{"formula": "Sr3(BO3)As", "sg": "P63/mmc", "case": "temperature: 900, bands: hse06, carriers: holes, doping: 19", "xc": "r²SCAN's bands fitted to HSE06's (without spin-orbit coupling)", "HSE06 bandgap used in the calculation [eV]": 2.81}